Simulation summary

Q: What does r2SCAN+rVV10 give for initially clean amorphous HfO2 after adsorption of 5.0 HBr/nm² (in-plane supercell area: 1.20 nm2) (remark: a rebuilt layer, which a real surface needn't reach; one patch of a glass that a learned potential made)?
A: The mean Bader charge (added H bonded to 1 O) is 0.62 e and the mean H-O bond length (added H bonded to 1 O) is 0.976 Å.